Computed values

InGaZnO4 (amorphous, low density, 5.53 g/cm³), O atom (neighbours Ga at 1.88 Å (which has 4 O), In at 2.01 Å (4 O), Zn at 2.05 Å (4 O)), no defects, quench #7, broadening = 1 eV, energy calibrated to expt. ZnO peak | LAK with a full core hole on r²SCAN geometries (remark: such values missed their lab check; a learned potential made the glass) | E_peak (O K-edge XAS, peak 5 of 5) 544.5 eV